When the (100) surface of MnPdP (P4/nmm) (5.4 Å film) is calculated with HSE06 (remark: doubtful: it includes the strain energy of another functional's geometry), the surface energy σ is 0.5 J m-2.

When the (1 1 0) Hf2Pt2InSb surface (I-42d, #122) (d_slab = 4.5 Å) is calculated with r²SCAN+D3(BJ), the surface energy σ is 1.9 J m-2.

We ran HSEsol on the (1 1 0) YAlSi surface (I4_1md, #109) (d_slab = 5.7 Å) (remark: doubtful: it includes the strain energy of another functional's geometry) and found that its surface energy σ is 1.3 J m-2.

When the (11-20) TiTa2Ru4Al surface (R-3m, #166) (d_slab = 10.9 Å) is calculated with rMS-RPBEl (remark: doubtful: it includes the strain energy of another functional's geometry), the surface energy σ is 2.6 J m-2.

We ran PET-OMat-S (machine-learned potential) on the (010) surface of Hf3Pd2NiGaAl2 (Amm2) (18.2 Å film) and found that its surface energy σ is 1.8 J m-2.

We ran HSE06 on the (0 1 0) Y3RhNi surface (P2_1/m, #11) (d_slab = 11.8 Å) (remark: doubtful: it includes the strain energy of another functional's geometry) and found that its surface energy σ is 1.2 J m-2.

We ran GGA-PBEsol on the (11-20) PtAg3 surface (R-3m, #166) (d_slab = 8.4 Å) and found that its surface energy σ is 1.5 J m-2.

We ran r²SCAN+rVV10 on the (11-20) surface of Ag6Cu (R-3) (11.2 Å film) and found that its surface energy σ is 1.4 J m-2.

We ran GGA-PBEsol on the (1 0 0) Cs2SnBr4I2 surface (I4/mmm, #139) (d_slab = 11.9 Å) and found that its surface energy σ is 0.1 J m-2.

We ran SevenNet-l3i5 (machine-learned potential) on the (1 1 0) Sr2RuH6 surface (Fm-3m, #225) (d_slab = 5.3 Å) and found that its surface energy σ is 0.4 J m-2.

When the (100) surface of YScSb (P4/nmm) (4.3 Å film) is calculated with HSE03 (remark: doubtful: it includes the strain energy of another functional's geometry), the surface energy σ is 1.2 J m-2.

We ran r²SCAN on the (110) surface of Pd2ZnIn (Fm-3m) (4.4 Å film) and found that its surface energy σ is 1.1 J m-2.